Calculated properties

At the HSE06 hybrid DFT level, an O vacancy close to the interface between SiO₂ and 4H-SiC(1-100) (interface 2, depth 3.2 Å into a-SiO₂, 2 silicon neighbors) (remark: one site in one model; one charge is only metastable; this method missed its lab check; includes rebonding) shows a vertical charge transition level (charge +1 to 0) above the valence-band maximum of 4H-SiC of 2.00 eV, an ionic relaxation energy in charge state 0 after a vertical transition from charge state +1 of 2.47 eV and a ΔQ (+1/0) of 6.6 amu^½ Å.